formula & symmetry & system & functional & mean distance to the nearest neighbour [Å] & distance between the film's outermost nuclei [Å] & shortest distance between two atoms [Å] \\
\hline
SrMgAuAg(11-20) slab & R3m & 14.0 Å film & r2SCAN meta-GGA & 2.863 & 11.74 & 2.672 \\
Ba3Ga2Ge2 & Immm & (010) surface, 7.5 Å film & r2SCAN meta-GGA & 2.932 & 5.431 & 2.525 \\
PdPS(0 0 1) slab & P213 & 5.8 Å film & DFT (PBEsol) & 2.163 & 4.144 & 2.084 \\
SrPdIn4(1 0 0) slab & P21/m & 4.4 Å film & r2SCAN meta-GGA & 2.808 & 3.027 & 2.693 \\